AgAl3As2Se2 (P-4m2), Se on Al's site, site 1d at 0 0 0.5, in the growth that favours it most by r2SCAN with HSE06 band edges => formation energy with the Fermi level at midgap 3.03 eV